Calculated properties

Compound & System & Functional & Remark & Maximum total electron ionization cross section σ_max [Å²] \\
\hline
gaseous InF3(CO) & name: carbonyltrifluoroindium & binary-encounter-Bethe (BEB) theory on G0W0 levels//ωB97X-D3(BJ) & this method missed its lab check & 10.2 \\